When the reaction O-H* + MoOCl4 → O-MoOCl3* + HCl at a full inhibitor layer of bis(dimethylamino)dimethylsilane (bound by SiMe2(NMe2)2 + H* → SiC4H12N* + C2H7N; 2.1 per nm²), less one molecule per cell, on amorphous SiO2 with 4.1 OH per nm² (1.45 nm² cell, gas at 10 Pa) is calculated with transition-state theory on rev-vdW-DF2//r²SCAN+rVV10 (remark: not checked against measurements; one patch of a glass that a learned potential made; the adsorbed precursor is ionized, so this holds only at about one per cell; the reference layer relaxed to a lower form; the slab has a lower form; with estimated vibrations), the Arrhenius activation energy of the reaction from the adsorbed state (400 °C) is 0.88 eV and the log10 of the rate constant of the reaction from the adsorbed state in s⁻¹ (400 °C) is 6.4. When the reaction [C4H7O]* + RuCp2 → C5H5* + [C4H7O]Ru(C5H5)* (RuCp2 = bis(cyclopentadienyl)ruthenium) at a full inhibitor layer of butanal (bound by butanal → C4H7O* + ½ H2; 5.6 per nm²), less one molecule per cell, on pristine (100) surface of TiN (1.78 nm² cell, gas at 10 Pa) is calculated with transition-state theory on optB88-vdW//r²SCAN+rVV10 (remark: not checked against measurements; from a constrained structure, not a true saddle; the constraint may raise the top; with estimated vibrations), the Arrhenius activation energy of the reaction from the adsorbed state (250 °C) is 3.37 eV, the log10 of the rate constant of the reaction from the adsorbed state in s⁻¹ (250 °C) is -19.7, the log10 of the reverse rate constant in s⁻¹ (250 °C) is -0.6 and the log10 of the forward rate per site in s⁻¹, ignoring the reverse reaction (250 °C) is -25.6. We ran transition-state theory on optB88-vdW//r²SCAN+rVV10 on the reaction HfCp(NMe2)3 → C11H22HfN3* + H* (by C-H scission; HfCp(NMe2)3 = (cyclopentadienyl)tris(dimethylamido)hafnium) at a full inhibitor layer of methanesulfonic acid (bound by MeSO3H → CH3SO3* + ½ H2; 5.4 per nm²), less one molecule per cell, on Cu(111) (clean surface) (1.48 nm² cell, gas at 10 Pa) (remark: not checked against measurements; an unconfirmed saddle; the inhibitors move aside, over an unknown barrier; the reference layer relaxed to a lower form; with estimated vibrations) and found that its Arrhenius activation energy of the reaction from the adsorbed state (250 °C) is 0.54 eV, its log10 of the rate constant of the reaction from the adsorbed state in s⁻¹ (250 °C) is 7.5, its log10 of the reverse rate constant in s⁻¹ (250 °C) is 3.5 and its log10 of the reaction probability per collision (250 °C) is -2.5. When the reaction O-H* + Hf(NMe2)4 → O-Hf(NMe2)3* + HNMe2 (Hf(NMe2)4 = tetrakis(dimethylamido)hafnium) at a full inhibitor layer of acetylacetone (enol) (bound by Hacac + OH* → C5H7O2* + H2O; 3.6 per nm²) on a-Al2O3 (7.2 OH/nm²) (1.11 nm² cell, gas at 10 Pa) is calculated with transition-state theory on rev-vdW-DF2//r²SCAN+rVV10 (remark: not checked against measurements; from a constrained structure, not a true saddle; one patch of a glass that a learned potential made; the slab has a lower form; with estimated vibrations), the Arrhenius activation energy of the reaction from the adsorbed state (250 °C) is 1.94 eV, the log10 of the rate constant of the reaction from the adsorbed state in s⁻¹ (250 °C) is -5.6 and the log10 of the reaction probability per collision (250 °C) is -23.5. When the reaction Ru(EtCp)(NC4H4) → C11H12NRu* + H* (by C-H scission; Ru(EtCp)(NC4H4) = (ethylcyclopentadienyl)(pyrrolyl)ruthenium) at a full inhibitor layer of acetylacetone (enol) (bound by Hacac → C5H7O2* + ½ H2; 2.5 per nm²) on Ru(0001) (clean surface) (1.57 nm² cell, gas at 10 Pa) is calculated with transition-state theory on optB88-vdW//r²SCAN+rVV10 (remark: not checked against measurements; a spectator ligand has slipped on or left its metal; an unconfirmed saddle; other bonds change too; the inhibitors move aside, over an unknown barrier; the top may be a constrained point on the way into the layer; with estimated vibrations), the Arrhenius activation energy of the reaction from the adsorbed state (250 °C) is 1.93 eV, the log10 of the rate constant of the reaction from the adsorbed state in s⁻¹ (250 °C) is -6.0, the log10 of the reverse rate constant in s⁻¹ (250 °C) is 8.5 and the log10 of the reaction probability per collision (250 °C) is -14.2. We ran transition-state theory on rev-vdW-DF2//r²SCAN+rVV10 on the reaction Mo(NMe2)4 → C8H23MoN4* + H* (by C-H scission; Mo(NMe2)4 = tetrakis(dimethylamido)molybdenum) at a full inhibitor layer of (dimethylamino)trimethylsilane (bound by SiMe3(NMe2) → SiC5H14N* + ½ H2; 2.0 per nm²) on bare W(110) (1.48 nm² cell, gas at 10 Pa) (remark: not checked against measurements; an unconfirmed saddle; with estimated vibrations) and found that its Arrhenius activation energy of the reaction from the adsorbed state (250 °C) is 1.45 eV, its log10 of the rate constant of the reaction from the adsorbed state in s⁻¹ (250 °C) is -5.4 and its log10 of the reaction probability per collision (250 °C) is -20.0. When the reaction NH2* + imidazole → N2C3H3* + NH3 on amorphous Si3N4 with 4.3×10¹⁴ cm⁻² NH2 and 4.3×10¹⁴ cm⁻² NH (1.16 nm² cell, gas at 10 Pa) is calculated with transition-state theory on ωB97M-V//r²SCAN+rVV10 (remark: r2SCAN+rVV10 missed its lab check on sticking probabilities; its edge-sharing tetrahedra may be unusually reactive; one patch of a glass that a learned potential made; other bonds change too; the slab has a lower form; with estimated vibrations), the Arrhenius activation energy of the reaction from the adsorbed state (250 °C) is 1.65 eV, the log10 of the rate constant of the reaction from the adsorbed state in s⁻¹ (250 °C) is -3.6, the log10 of the reverse rate constant in s⁻¹ (250 °C) is -0.1 and the log10 of the reaction probability per collision (250 °C) is -12.6. We ran transition-state theory on r²SCAN+rVV10 on the reaction HfCl4 → HfCl3* + Cl* at a full inhibitor layer of butylphosphonic acid (bound by BuPO3H2 → PC4H10O3* + H*; 3.8 per nm²), less one molecule per cell, on bare C54-TiSi2(001) (1.57 nm² cell, gas at 10 Pa) (remark: not checked against measurements; an unconfirmed saddle; other bonds change too; the slab has a lower form; with estimated vibrations) and found that its Arrhenius activation energy of the reaction from the adsorbed state (250 °C) is 0.40 eV, its log10 of the prefactor of the reaction from the adsorbed state in s⁻¹ (250 °C) is 13.1, its log10 of the rate constant of the reaction from the adsorbed state in s⁻¹ (250 °C) is 9.2, its log10 of the reverse rate constant in s⁻¹ (250 °C) is 12.4 and its log10 of the forward rate per site in s⁻¹, ignoring the reverse reaction (250 °C) is 4.1. We ran transition-state theory on rev-vdW-DF2//r²SCAN+rVV10 on the reaction MoCl5 → MoCl4* + Cl* at a full inhibitor layer of acetylacetone (enol) (bound by Hacac → C5H7O2* + ½ H2; 3.3 per nm²), less one molecule per cell, on bare Mo(110) (1.54 nm² cell, gas at 10 Pa) (remark: not checked against measurements; an unconfirmed saddle; with estimated vibrations) and found that its Arrhenius activation energy of the reaction from the adsorbed state (400 °C) is 0.43 eV, its log10 of the rate constant of the reaction from the adsorbed state in s⁻¹ (400 °C) is 10.0, its log10 of the reverse rate constant in s⁻¹ (400 °C) is 12.5 and its log10 of the forward rate per site in s⁻¹, ignoring the reverse reaction (400 °C) is 4.1. When the reaction O-H* + HfCp(NMe2)3 → O-Hf(C5H5)(NMe2)2* + HNMe2 (HfCp(NMe2)3 = (cyclopentadienyl)tris(dimethylamido)hafnium) at a full inhibitor layer of (dimethylamino)trimethylsilane (bound by SiMe3(NMe2) + H* → SiC3H9* + C2H7N; 2.5 per nm²) on a-HfO2 (6.7 OH/nm²) (1.19 nm² cell, gas at 10 Pa) is calculated with transition-state theory on ωB97M-V//r²SCAN+rVV10 (remark: not checked against measurements; a surface atom is drawn up, over an unknown barrier; an unconfirmed saddle; one patch of a glass that a learned potential made; with estimated vibrations), the Arrhenius activation energy of the reaction from the adsorbed state (250 °C) is 2.01 eV, the log10 of the rate constant of the reaction from the adsorbed state in s⁻¹ (250 °C) is -11.3, the log10 of the reverse rate constant in s⁻¹ (250 °C) is 5.3 and the log10 of the reaction probability per collision (250 °C) is -21.7. When the reaction PH2(tBu) → PH(tBu)* + H* (PH2(tBu) = (tert-butyl)phosphine) on bare (100)-oriented Si surface reconstructed into a p(2×2) pattern of tilted dimers (1.18 nm² cell, gas at 10 Pa) is calculated with transition-state theory on r²SCAN+rVV10 (remark: this method missed its lab check on sticking probabilities; a lower path may exist), the Arrhenius activation energy of the reaction from the adsorbed state (250 °C) is 0.43 eV, the log10 of the prefactor of the reaction from the adsorbed state in s⁻¹ (250 °C) is 12.9, the log10 of the rate constant of the reaction from the adsorbed state in s⁻¹ (250 °C) is 8.8, the log10 of the reverse rate constant in s⁻¹ (250 °C) is 3.0 and the log10 of the forward rate per site in s⁻¹, ignoring the reverse reaction (250 °C) is 4.4. We ran transition-state theory on HSE06-D3(BJ)//r²SCAN+rVV10 on the reaction [C2H3O2]* + MoO2Cl2 → Cl* + [C2H3O2]MoO2Cl* at a full inhibitor layer of acetic acid (bound by AcOH + OH* → C2H3O2* + H2O; 3.9 per nm²) on a-Ta2O5 (4.7 OH/nm²) (1.27 nm² cell, gas at 10 Pa) (remark: not checked against measurements; a lower path may exist; from a constrained structure, not a true saddle; one patch of a glass that a learned potential made; the reference layer relaxed to a lower form; the slab has a lower form; the top may be a constrained point on the way into the layer; with estimated vibrations) and found that its Arrhenius activation energy of the reaction from the adsorbed state (400 °C) is 0.70 eV, its log10 of the rate constant of the reaction from the adsorbed state in s⁻¹ (400 °C) is 8.3 and its log10 of the forward rate per site in s⁻¹, ignoring the reverse reaction (400 °C) is 3.8.